DFT results

r2SCAN with HSE06 band edges gives TiIr/GaSb (110) (remark: this method failed its lab check) an n-type SBH of 0.12 eV and a p-type SBH of 0.41 eV.